Calculated properties

Formula & Symmetry & System & Theory & Remark & Result \\
\hline
4H-carborundum & P63mc, hexagonal & O-Ti pair (O_i–Ti_Si), 4H polytype, charge -1, spin 1/2, on the quasi-cubic site of Si, about Cs symmetry, nucleus: C with 4 Si at 1.86 to 1.90 Å, 4.68 Å from the atom with the most spin, mean of 2 alike & DD-PBE0 on HSE06 geometries & this charge is never the stable one; sensitive to the k-mesh & isotropic ¹³C hyperfine coupling a 24.0 MHz; axial ¹³C hyperfine coupling b (A∥ = a + 2b) 0.86 MHz; net spin on the atom (in its Voronoi cell) 0.011 electrons \\
diamond (carbon) & - & vacancy-Si pair (v_C–Si_C), charge 0, spin 1, about D3d symmetry, nucleus: C with 4 C at 1.53 to 1.55 Å, 2.46 Å from the atom with the most spin, mean of 12 alike & r2SCAN on HSE06 geometries & in a test radical the isotropic part was over 25% off the all-electron value & isotropic ¹³C hyperfine coupling a 4.50 MHz; axial ¹³C hyperfine coupling b (A∥ = a + 2b) 1.44 MHz \\